Computed values

Pd₃CuO₆ [#146], neutral point defect v_Cu, vs. pure elements, 40 atoms/cell by BEEF-vdW (remark: doubtful: it includes the strain energy of another functional's geometry) -> formation enthalpy 1.12 eV
AgC4N3 [Ima2], Br substituting for Ag, 1 in 4 by revTPSS (remark: doubtful: it includes the strain energy of another functional's geometry) -> substitution energy E_sub 0.94 eV
(100)-oriented K₂CdGeSe₄ surface [#121], 11.9 Å slab by r2SCAN+D3(BJ) (remark: doubtful: it includes the strain energy of another functional's geometry) -> surface energy σ 0.37 J/m^2
In₃PAs₂ [#186], neutral point defect v_As (site 1 of 2), vs. pure elements, 36 atoms/cell by HSE06 (remark: doubtful: it includes the strain energy of another functional's geometry) -> formation enthalpy 3.08 eV
Hf2CuGa [Fm-3m] by r2SCAN-L -> average DOS within approximately ±0.4 eV of the Fermi level 0.499 states/eV per atom
ordered Mo₁.₅W₀.₅OsTe₄ [#1] by HSE06 -> formation enthalpy -0.30 eV/atom
BaH4O2Br2 [C2/c], (001) surface, 7.6 Å film by HSE06 -> surface energy σ 0.14 J/m^2
LaScO₃ (lanthanum scandate) [#11] by PBEsol -> Hill-averaged shear modulus GH 47.14 GPa, Hill Young's modulus EH 122.6 GPa, polycrystalline Poisson's ratio ν (Hill average) 0.301, polycrystalline longitudinal sound velocity 5.784 km s⁻¹, transverse sound velocity vt of the polycrystalline aggregate 3.088 km s⁻¹
In₃Te₄ [#166], point defect Sn_In (site 1 of 2), 1/12 substitution by rVV10 (remark: doubtful) -> substitution energy E_sub 0.08 eV
MgCrIn₅ [#123], point defect Cu_Cr, 1/4 substitution by PBEsol -> unit-cell edge length a 4.637 Å, unit-cell parameter c 7.431 Å, mean dopant–neighbour distance over the 8 closest atoms 2.720 Å, atomic volume change ΔΩ/Ω0 -0.215 %
Ti2RhPtCu2Al2 [P-4m2], neutral Cu vacancy (site 1 of 2), 32-atom cell, from the pure elements by r²SCAN -> formation enthalpy 0.40 eV
Li₃CdTi₄Al₄Ga₄ [#42] by MACE-MPA-0 (machine-learned potential) -> transverse sound velocity vt of the polycrystalline aggregate 3.517 km s⁻¹, Debye temperature (elastic) 463.4 K
Be₃ZnS₂Se₂ [#35], neutral point defect Se_Be (site 2 of 2), simulation box of 32 atoms by DD-r2SCANH -> calculated widest band gap in the vicinity of the Fermi level 2.470 eV, calculated gap between the highest occupied and lowest unoccupied levels 2.470 eV
YTiNbIr2 [I-4m2], (100) surface, 8.6 Å film by HSE06 -> average DOS within approximately ±0.2 eV of the Fermi level 0.740 states/eV per atom
AlCoNiAg [#47] by HSE03 (remark: doubtful: it relaxed to a cell whose proportions differ from the given one's by over 8%) -> net magnetic moment μ 0.45 μ_B/atom
CaPdBi, (110) thin film, about 7 Å thick, with yttrium in place of the outermost calcium by LDA -> work function φ 4.30 eV